Calculated properties

Formula; System; Functional; Remark; Core-level I 3d5/2 binding-energy shift (relative to I bonded to Ti in gaseous titanium tetraiodide, after adding the adsorbate-free surface's work function) [eV]
Ir(111) slab with a p(2×2) array of O adatoms in threefold fcc positions (¼ monolayer); I atom (bonded to Ti) of intact adsorbed TiI4, adsorption density 0.98 nm⁻²; RPBE ΔSCF on r2SCAN+rVV10 geometries; "not checked against measurements; at best metastable, as a reacted form is lower; a bond of the surface opens"; -2.11